Calculated properties

[r²SCAN+U] Ba5Co4MnO14 [P21]: electron density of states mass = 8.4 m_e, effective density of conduction states at 300 K = 6.1e+20 per cm³, distance to the next conduction band of its spin = 0.00 eV, distance to the conduction bottom of the other spin = 1.84 eV, hole mass = 13 m_e, hole density of states mass = 6.0 m_e
[r²SCAN with spin–orbit coupling] TiS3 [P21/m]: valence spin splitting = 0.00 meV, valence spin splitting coefficient α = 0.00 eV Å, conduction spin splitting = 0.00 meV, conduction spin splitting coefficient α = 0.00 eV Å
[HSE06] Na3ErBi2Se6 [C2/m] (remark: 4f levels left out): theoretical band gap = 2.36 eV
[r2SCAN] Sc6InSi2 [No. 71]: elastic constant (C44) = 45.1 GPa, elastic constant (C55) = 59.2 GPa, elastic constant (C66) = 68.2 GPa
[r2SCAN] Zr6GeP2 [No. 189]: permittivity at 633 nm (ε1) = -6.1, permittivity at 633 nm (ε2) = 30
[HSE06] NaLi2Sb3S6 [No. 12]: theoretical band gap = 1.46 eV
[r2SCAN] NaCuPuS3 [No. 63]: electron density of states mass = 6.9 m_e, effective density of conduction states at 300 K = 4.5e+20 per cm³, distance to the next conduction band of its spin = 0.00 eV, distance to the conduction bottom of the other spin = 1.31 eV, hole mass = 2.6 m_e, hole density of states mass = 2.3 m_e
[r2SCAN] Sc3PtGa3Ge2 [P-62m]: field gradient Vzz (Sc) = 0.56 ×10²¹ V/m², field gradient's asymmetry (Sc) = 0.75, quadrupole coupling size (Sc) = 2.96 MHz, highest NQR line (Sc) = 0.597 MHz, field gradient Vzz (Ga) = -6.17 ×10²¹ V/m², field gradient's asymmetry (Ga) = 0.29